DFT results

1. MoNi3 (space group Pmmn), at the r2SCAN equilibrium geometry, lattice constants ordered a < c < b: LAK ballistic-limit conductance per cross-sectional area, current crossing the (001) plane 0.393 ×10¹⁵ S/m², ballistic-limit conductance per cross-sectional area, current crossing the (100) plane 0.471 ×10¹⁵ S/m², ballistic-limit conductance per cross-sectional area, current crossing the (010) plane 1.18 ×10¹⁵ S/m², ballistic-limit conductance per cross-sectional area, current crossing the (110) plane 0.818 ×10¹⁵ S/m², ballistic-limit conductance per cross-sectional area, current crossing the (101) plane 0.459 ×10¹⁵ S/m², ballistic-limit conductance per cross-sectional area, current crossing the (011) plane 0.817 ×10¹⁵ S/m²
2. wz-AlN:Ga,La with 4.17% Ga and 4.17% La as percentages of all cation sites, zero external stress, random alloy modelled by one Al44Ga2La2N48 SQS: r²SCAN+rVV10 (remark: not checked against measurements) unit-cell parameter a 3.143 angstrom, c-axis lattice constant 5.040 angstrom
3. F-terminated Si(100)-(2×1) (one F per dimer atom), C atom (in CH3; bonded to 3 H, and to Si of the surface) of reacted AlMe3 (split into C2H6AlF (with F from the slab, on F) and CH3 (on Si)), 0.85 nm⁻² coverage: PBEsol ΔSCF on r²SCAN+rVV10 geometries (remark: not checked against measurements; other products may be lower) chemical shift of the carbon 1s binding energy relative to carbon bound to 3 H and Al in vapour-phase trimethylaluminium 0.39 eV
4. CoSi2 (cobalt disilicide) (space group Fm-3m), Ni_Co: r2SCAN meta-GGA Ni Bader charge -1.14 e, Ni magnetic moment 0.0 μ_B, relaxation volume 0.7 Å³, d_min(Ni-Si) 2.33 angstrom
5. reaction Cu(acac)2* → Cu(acac)* + acac* on Al-terminated θ-CuAl2(001) precovered with 10.9 O per nm², 1.83 nm² cell, acac: acetylacetonate: RPBE//rev-vdW-DF2 (remark: the layer has a lower arrangement that the search missed; the surface itself rearranges; counts from the reactant's rearranged layer; the top may be too high, as its layer is in a higher form than the reactant's; only an estimate, as no saddle converged; it binds differently on the clean surface; the clean surface's cell may differ in width; the clean surface's value is doubtful; further bonds break past the saddle) TS energy shift, covered minus clean surface, gas-referenced 1.25 eV
6. amorphous In-Ga-Zn-O (In:Ga:Zn = 1:3:2), O atom (bonded to 2 Ga and 1 Zn; 3.10 Å from the defect) at an O vacancy holding one H (charge +1; as H on metal; the missing O was bonded to 2 Ga and 1 Zn; nearest metals Ga at 2.0 Å, Ga at 2.0 Å, Zn at 2.9 Å, Ga at 3.2 Å and Ga at 3.3 Å): LAK on r²SCAN geometries (remark: such values missed their lab check; a learned potential made the glass) ¹⁷O quadrupole coupling C_Q (eQV_zz/h) 4.95 MHz
7. amorphous InGaZnO4 of low density (5.24 g/cm³), O atom (bonded to 3 In; 3.44 Å from the defect) at interstitial H (charge -1; as a hydroxyl; nearest metals Ga at 2.5 Å, In at 2.6 Å, In at 2.8 Å, In at 2.8 Å and In at 3.1 Å): r2SCAN meta-GGA (remark: not checked against measurements; a learned potential made the glass; metals trap two of the electrons, and in HSE06 such forms are almost never as stable as charge +1; without the cell's charged background, about 0.2 eV higher per unit of positive charge; with the core hole its sign may differ) O 1s binding energy shift in the initial-state approximation, relative to the O mean in the pristine film 0.08 eV, initial-state contribution to the O 1s binding energy shift, referenced to the same atom with no defect present -0.15 eV
8. alpha-quartz SiO2 (space group P3221), Cr on Si's site, charge -1, spin 3/2, about C2 symmetry, nucleus: Cr with 4 O at 1.83 to 1.85 Å, part of the defect and with the most spin: DD-PBE0 on HSE06 geometries (remark: transition-metal guests' couplings missed their lab check; the orbital term is left out, and may be large) isotropic ⁵³Cr hyperfine coupling constant 30.1 MHz, anisotropic hyperfine constant b of ⁵³Cr (A∥ = a + 2b) 4.34 MHz
9. single Cu atom on freestanding 1H-phase MoS2 monolayer with two S vacancies on opposite faces at nearest sites: rev-vdW-DF2 on r²SCAN+rVV10 geometries (remark: the same calculation in r2SCAN+rVV10 missed its lab check) E_ads at the most favorable site, referenced to the isolated atom, positive for binding 2.69 eV, saddle-point energy for passing through, measured from the free-atom limit 0.35 eV, energy at the most stable site relative to an adatom on the pristine sheet -1.34 eV, energy at the through-sheet saddle point with respect to an adatom on the defect-free sheet 1.71 eV
10. O-terminated TiN(111) with 1 ML O on the sites of the next N layer and H on 1/3 of the O atoms, reaction O-H* + Si(nPr)(OMe)3 → O-Si(nPr)(OMe)2* + MeOH (Si(nPr)(OMe)3 = trimethoxy(propyl)silane), lateral cell area 0.93 nm², under 10 Pa of gas: transition-state theory on optB88-vdW//r²SCAN+rVV10 (remark: r2SCAN+rVV10 missed its lab check on sticking probabilities; includes a surface proton's move) log10 of the net rate per site in s⁻¹ at 150 °C, ignoring competing reactions -1.8, log10 of the net rate per site in s⁻¹ at 250 °C, ignoring competing reactions -1.8, log10 of the net rate per site in s⁻¹ at 350 °C, ignoring competing reactions -2.4, log10 of the net rate per site in s⁻¹ at 450 °C, ignoring competing reactions -2.9
11. delta-Ni2Al3: TASK (remark: not checked against measurements) combined area of the spin-up and spin-down Fermi surfaces 20.8 Å⁻², vF (Fermi-surface average) 8.90 ×10⁵ m/s, g(EF), electronic density of states per atom at the Fermi level 0.209 states/(eV atom)
12. Al5W (space group P6322), jump of one host Al atom into a neighboring Al vacancy, 2.74 Å jump with fractional vector 0, -0.33, 0.25, from the 2d Al site to the 6g Al site: DFT (PBEsol) (remark: not checked against measurements) energy barrier Eb 0.98 eV, backward hop barrier 0.58 eV